trigonal aluminum zirconium nitride Al2Zr5N8 (P-3m1, trigonal) / r2SCAN, from the optical spectrum / intraband plasma energy ħω_p 2.79 eV
cubic intermetallic Li4MgZn12Ga12 (I-43m, cubic) / r2SCAN, from the optical spectrum / intraband plasma energy ħω_p 4.16 eV
trigonal Cu7S3Cl4 (P3m1, trigonal) / r2SCAN, from the optical spectrum / intraband plasma energy ħω_p 2.33 eV
orthorhombic magnesium zirconium nitride MgZr2N3 (Immm, orthorhombic) / r2SCAN, from the optical spectrum / intraband plasma energy ħω_p 5.07 eV
orthorhombic Zr2Se2S (Fddd, orthorhombic) / r2SCAN, from the optical spectrum / intraband plasma energy ħω_p 3.41 eV
rhombohedral barium oxide Ba4O3 (R-3m, rhombohedral) / r2SCAN, from the optical spectrum / intraband plasma energy ħω_p 2.39 eV
BSb3N (P321), wavelength: 633, thickness: 10 / r2SCAN, from the optical spectrum / intraband plasma energy ħω_p 1.61 eV
BaGaN (P4/nmm) / r2SCAN, from the optical spectrum / intraband plasma energy ħω_p 2.44 eV
monoclinic Sc8Sb2TeSeI8 (P2/m, monoclinic) / r2SCAN, from the optical spectrum / intraband plasma energy ħω_p 2.14 eV
hexagonal scandium tungsten carbide ScW2C3 (P6_3/mmc, hexagonal), wavelength: 633, thickness: 10 / PBEsol, from the optical spectrum / intraband plasma energy ħω_p 4.28 eV
orthorhombic Ba2LaCu3O7 / r2SCAN, from the optical spectrum / intraband plasma energy ħω_p 2.06 eV
cubic Mg3TaN3F (Pm-3m, cubic) / r2SCAN, from the optical spectrum / intraband plasma energy ħω_p 4.88 eV
monoclinic potassium tungsten oxide K12WO6 (P2_1/c, monoclinic) / r2SCAN, from the optical spectrum / intraband plasma energy ħω_p 2.64 eV
Sr6Nb7O21 (R-3) / r2SCAN+rVV10, from the optical spectrum / intraband plasma energy ħω_p 3.81 eV
tetragonal SnSbAs (P4/nmm, tetragonal) / r2SCAN+rVV10, from the optical spectrum / intraband plasma energy ħω_p 7.49 eV
orthorhombic intermetallic In5Ga2 (Ibam, orthorhombic) / r2SCAN, from the optical spectrum / intraband plasma energy ħω_p 6.97 eV
tetragonal lead bismuth telluride Pb3BiTe2 (I4/mmm, tetragonal) / r2SCAN+rVV10, from the optical spectrum / intraband plasma energy ħω_p 4.22 eV
tetragonal potassium molybdenum oxide K3Mo2O7 (I4/mmm, tetragonal) / r2SCAN+rVV10, from the optical spectrum / intraband plasma energy ħω_p 2.56 eV
monoclinic zinc scandium hafnium nitride ZnSc8Hf6N15 (C2/m, monoclinic) / r2SCAN, from the optical spectrum / intraband plasma energy ħω_p 4.73 eV
tetragonal potassium indium bismuth antimonide K2In2BiSb (P4/nmm, tetragonal) / r2SCAN+rVV10, from the optical spectrum / intraband plasma energy ħω_p 4.06 eV
Cu24MgAl7S32 (Cm) / r2SCAN, from the optical spectrum / intraband plasma energy ħω_p 2.06 eV
NaCaTa2O6 (Pmn21) / r2SCAN, from the optical spectrum / intraband plasma energy ħω_p 3.63 eV
hexagonal barium yttrium gallium telluride BaY4Ga2Te4 (P6_3/mmc, hexagonal) / r2SCAN, from the optical spectrum / intraband plasma energy ħω_p 2.73 eV
MgAl5 (Cmcm) / r2SCAN, from the optical spectrum / intraband plasma energy ħω_p 8.69 eV